BiIn (space group P2/m), P2/m order with 42% unlike pairs; r2SCAN (remark: doubtful); energy relative to the P2/m order with 50% unlike pairs: 12.49 meV/atom